Calculated properties

Calculations on the gas-phase ligand-exchange reaction InCl3 + SiH2Cl2 → InHCl2 + SiHCl3 with CCSD(T)//ωB97X-D3(BJ) (remark: not checked against measurements) yield a H(products) − H(reactants) at 298 K of -0.7 kJ/mol. Calculations on a Ga atom (with a share of the trapped electrons; neighbours O at 1.92, 1.94 and 1.96 Å; nearest metal In at 2.74 Å; 1.7 Å from the defect) at an O vacancy holding one H (charge -1; as H on metal; the missing O was bonded to 1 In and 2 Ga; nearest metals Ga at 1.7 Å, In at 1.8 Å, Ga at 2.3 Å, Ga at 3.2 Å and Ga at 3.3 Å) in amorphous In-Ga-Zn oxide (In:Ga:Zn = 1:4:1) with LAK on r2SCAN geometries (remark: such values missed their lab check; a learned potential made the glass; metals trap two of the electrons, and in HSE06 such forms are almost never as stable as charge +1) yield a nuclear quadrupole coupling constant C_Q of ⁷¹Ga of 24.7 MHz and an electric field gradient asymmetry parameter of 0.65. With r2SCAN+rVV10, we obtain for the reaction Zn-O + H2O → Zn-OH + H-O of one molecule with one Zn-O bond in amorphous phase of InGaZnO4 (one representative 1.98 Å bond forming angles of 86°, 109° and 114° at O, with 4 O ligands on the attacked Zn and 3 Zn and 1 In on the leaving O) (remark: this method missed its lab check on reaction energies; a learned potential made the glass; other bonds change too; the search is unsure in glasses with a metal; the molecule falls apart with no barrier; includes a lasting rearrangement of the glass) a change in Gibbs free energy on reaction at 1 bar per gaseous species and 25 °C of 1.25 eV, a change in Gibbs free energy on reaction at 1 bar per gaseous species and 400 °C of 1.90 eV and a change in Gibbs free energy on reaction at 1 bar per gaseous species and 900 °C of 2.73 eV. With DFT-PBEsol, we obtain for Sc2Ir (space group Fd-3m) (r2SCAN structure) an average Fermi velocity of 1.26 ×10⁵ m/s.